DFT results

## CaI<sub>2</sub> [Pnnm, #58], (001) slab, 13.7 Å thick film
DFT-r2SCAN results
electron affinity (EA): 2.23 eV